Computed values

Calculations on CoAl₂ (space group P6̄2m) with mTASK yield a DOS near E_F (about ±0.2 eV) of 0.289 states/eV per atom.